Formula	Space group	Method	Result
monoclinic Cl4F2GeRb2	C2/m, No. 12	r2SCAN+rVV10	Ge quadrupolar coupling constant CQ (absolute value) 23.1 MHz; highest zero-field quadrupole resonance frequency of the Ge nuclei 3.85 MHz; EFG Vzz (Cl) 17.4 ×10²¹ V/m²; Cl quadrupolar asymmetry parameter ηQ 0.04; Cl quadrupolar coupling constant CQ (absolute value) 34.3 MHz; highest zero-field quadrupole resonance frequency of the Cl nuclei 17.1 MHz
monoclinic GaIn6Mg2	C2/m, No. 12	DFT-r2SCAN	Ga quadrupolar coupling constant CQ (absolute value) 14.3 MHz; highest zero-field quadrupole resonance frequency of the Ga nuclei 7.22 MHz
CaAg8Ga4	I4/mmm	DFT-r2SCAN	Ga quadrupolar coupling constant CQ (absolute value) 8.52 MHz; highest zero-field quadrupole resonance frequency of the Ga nuclei 4.45 MHz
hexagonal AlNbNi2	P6_3/mmc, No. 194	DFT-r2SCAN	Nb quadrupolar coupling constant CQ (absolute value) 79.9 MHz; highest zero-field quadrupole resonance frequency of the Nb nuclei 13.3 MHz; EFG Vzz (Al) 4.15 ×10²¹ V/m²; Al quadrupolar asymmetry parameter ηQ 0.00; Al quadrupolar coupling constant CQ (absolute value) 14.7 MHz; highest zero-field quadrupole resonance frequency of the Al nuclei 4.41 MHz
KVHBP2O9	P-1	r2SCAN+U	V quadrupolar coupling constant CQ (absolute value) 9.44 MHz; highest zero-field quadrupole resonance frequency of the V nuclei 1.94 MHz; EFG Vzz (H) 4.22 ×10²¹ V/m²; H quadrupolar asymmetry parameter ηQ 0.11; H quadrupolar coupling constant CQ (absolute value) 0.292 MHz; highest zero-field quadrupole resonance frequency of the H nuclei 0.227 MHz
monoclinic Ca2MoO6Ti	P2_1/c, No. 14	r2SCAN+U	Ti quadrupolar coupling constant CQ (absolute value) 18.7 MHz; highest zero-field quadrupole resonance frequency of the Ti nuclei 3.95 MHz; EFG Vzz (Mo) -10.7 ×10²¹ V/m²; Mo quadrupolar asymmetry parameter ηQ 0.16; Mo quadrupolar coupling constant CQ (absolute value) 5.68 MHz; highest zero-field quadrupole resonance frequency of the Mo nuclei 1.70 MHz
hexagonal Ni3ScZn2	P6/mmm, No. 191	DFT-r2SCAN	Ni quadrupolar coupling constant CQ (absolute value) 14.7 MHz; highest zero-field quadrupole resonance frequency of the Ni nuclei 7.38 MHz; EFG Vzz (Zn) -6.74 ×10²¹ V/m²; Zn quadrupolar asymmetry parameter ηQ 0.00; Zn quadrupolar coupling constant CQ (absolute value) 19.9 MHz; highest zero-field quadrupole resonance frequency of the Zn nuclei 5.96 MHz
yavapaiite-type BaMoO8P2	-	r2SCAN+U	Mo quadrupolar coupling constant CQ (absolute value) 7.53 MHz; highest zero-field quadrupole resonance frequency of the Mo nuclei 2.04 MHz; EFG Vzz (P) -2.78 ×10²¹ V/m²; P quadrupolar asymmetry parameter ηQ 0.36
orthorhombic GaLi3O4Rb2	Ibam, No. 72	DFT-r2SCAN	Ga quadrupolar coupling constant CQ (absolute value) 24.8 MHz; highest zero-field quadrupole resonance frequency of the Ga nuclei 12.4 MHz; EFG Vzz (O) 5.94 ×10²¹ V/m²; O quadrupolar asymmetry parameter ηQ 0.13; O quadrupolar coupling constant CQ (absolute value) 3.68 MHz; highest zero-field quadrupole resonance frequency of the O nuclei 1.10 MHz
orthorhombic CuRhY	Cmcm, No. 63	DFT-r2SCAN	Cu quadrupolar coupling constant CQ (absolute value) 29.0 MHz; highest zero-field quadrupole resonance frequency of the Cu nuclei 14.5 MHz
monoclinic MnNbTe5	P2_1/m, No. 11	r2SCAN+rVV10	Nb quadrupolar coupling constant CQ (absolute value) 23.4 MHz; highest zero-field quadrupole resonance frequency of the Nb nuclei 3.67 MHz
melilite-type Ca2CoO7Si2	-	r2SCAN+U	Co quadrupolar coupling constant CQ (absolute value) 10.5 MHz; highest zero-field quadrupole resonance frequency of the Co nuclei 2.26 MHz; EFG Vzz (Si) 3.74 ×10²¹ V/m²; Si quadrupolar asymmetry parameter ηQ 0.89
orthorhombic Nb2SbZr	Cmcm, No. 63	DFT-r2SCAN	Sb quadrupolar coupling constant CQ (absolute value) 21.9 MHz; highest zero-field quadrupole resonance frequency of the Sb nuclei 6.39 MHz
monoclinic Cl6Ga2Zr	P2_1/c, No. 14	r2SCAN+rVV10	Zr quadrupolar coupling constant CQ (absolute value) 6.43 MHz; highest zero-field quadrupole resonance frequency of the Zr nuclei 1.71 MHz
BaAu2GeSe2S2	C2	r2SCAN+rVV10	Ge quadrupolar coupling constant CQ (absolute value) 1.67 MHz; highest zero-field quadrupole resonance frequency of the Ge nuclei 0.275 MHz; EFG Vzz (Se) -28.8 ×10²¹ V/m²; Se quadrupolar asymmetry parameter ηQ 0.87; EFG Vzz (S) -12.5 ×10²¹ V/m²; S quadrupolar asymmetry parameter ηQ 0.90
hexagonal Ge3La5Ni	P6_3/mcm, No. 193	DFT-r2SCAN	Ge quadrupolar coupling constant CQ (absolute value) 40.0 MHz; highest zero-field quadrupole resonance frequency of the Ge nuclei 6.66 MHz